Q: What does HSE06-D3(BJ)//r2SCAN+rVV10 give for the reaction AcOH → OAc* + H* (by O-H scission; AcOH = acetic acid) on amorphous Al2O3 with 7.2 OH/nm² (1.11 nm² surface unit cell) (remark: not checked against measurements; one patch of a glass that a learned potential made; the slab has a lower form)?
A: The energy change from isolated reactants to adsorbed products, surface annealed is -1.40 eV.

Task: estimate the HSE06-D3(BJ)//r2SCAN+rVV10 result for the ligand transfer F* + AlCl(CH3)2 → Cl* + AlF(CH3)2, which hands Cl to a top Si atom (originally bonded to 3 O and 1 F) on α-cristobalite SiO2(101) with 4.9 F atoms per nm² (surface unit cell of 1.63 nm²) (remark: not checked against measurements; the by-product is still bonded).
Answer: reaction energy with products still adsorbed, relative to the separated reactants 0.01 eV and desorption energy (E_des) of the gas-phase product 0.26 eV

Q: What does optB88-vdW//rev-vdW-DF2 give for the reaction Ti(N(CH3)2)(Cp)* → Ti(N(CH3)2)* + (Cp)* on Si-terminated C49-TiSi2(021) (axes a < c < b) (remark: this method puts whole depositions too far uphill)?
A: The reaction energy E_rxn, non-interacting separate adsorbates is 0.85 eV.

Task: estimate the RPBE//r2SCAN+rVV10 result for the etch step (*Ge)2SiH2 + H(g) → (*Ge)SiH3 + *Ge• (H• breaking the Si-Ge back bond, from the Si side; once the site has reacted with 1 H2) on Si0.5Ge0.5(100)-(2×1) with one H per dimer atom (initial bond lengths at one Si site: Si–H 1.49 and 1.49 Å, Si–Ge 2.38 and 2.38 Å, cell area 1.22 nm²) (remark: not checked against measurements; one random arrangement of the alloy).
Answer: energy of reaction, separated reactants to product -1.22 eV

Task: estimate the optB88-vdW//rev-vdW-DF2 result for the reaction Hf(cyclo[CCHCHCHCH])* → Hf* + cyclo[CCHCHCHCH]* on Hf/N-terminated HfN(100) (remark: this method puts whole depositions too far uphill; the program warned about an electronic state).
Answer: reaction energy E_rxn, non-interacting separate adsorbates 1.38 eV

Q: What does r2SCAN on r2SCAN+rVV10 geometries give for the reaction Si-N + H2 → Si-H + H-N of one molecule with one Si-N bond in a-Si3N4 (for cleavage of one 1.79 Å bond selected for a low transition-state energy, where the attacked Si has 4 N neighbors and the departing N has 3 Si neighbors, with angles of 108° and 123° to the bond at that N) (remark: the same calculation in r2SCAN+rVV10 missed its lab check on reaction energies; a learned potential made the glass)?
A: The energy of reaction from the separated gas molecule and glass, negative when energetically favored is 0.07 eV.

Q: What does r2SCAN+rVV10//rev-vdW-DF2 give for the elementary step I2_ads → 2 I_ads at the Si-terminated NbSi2(10-12) surface (remark: not checked against measurements)?
A: The reaction energy E_rxn, non-interacting separate adsorbates is -2.96 eV.

Task: estimate the RPBE//rev-vdW-DF2 result for the reaction Hdmpd* → dmpd* + H* on Ru(10-15) (Hdmpd: 2,4-dimethyl-1,3-pentadiene, dmpd: 2,4-dimethylpentadienyl) (remark: not checked against measurements).
Answer: reaction energy E_rxn, non-interacting separate adsorbates -0.43 eV

Task: estimate the RPBE//rev-vdW-DF2 result for CH3CHCH* dissociation to CH2CHCH* + H* on Si-terminated PtSi(011) (cell axes ordered b < a < c) (remark: not checked against measurements).
Answer: reaction energy E_rxn, non-interacting separate adsorbates -0.51 eV

Q: What does rev-vdW-DF2 give for Mo(CH2CHCH2)4* + O* -> Mo(CH2CHCH2)3(CH2CHCH)* + OH* on Mo (110) (remark: this method puts whole depositions too far uphill)?
A: The reaction energy E_rxn, non-interacting separate adsorbates is -3.30 eV.

Q: What does optB88-vdW//rev-vdW-DF2 give for the reaction (Cp)* → cyclo[CCHCHCHCH]* + H* on Al-terminated θ-CuAl2(001) (remark: not checked against measurements)?
A: The reaction energy E_rxn, non-interacting separate adsorbates is -0.06 eV.

Task: estimate the ωB97M-V//r2SCAN+rVV10 result for the reaction SiMe3(NMe2) → SiMe3* + NMe2* (SiMe3(NMe2) = (dimethylamino)trimethylsilane) on bare amorphous HfO2 surface (1.19 nm² surface unit cell) (remark: not checked against measurements; one patch of a glass that a learned potential made).
Answer: energy change from isolated reactants to adsorbed products, surface annealed -2.77 eV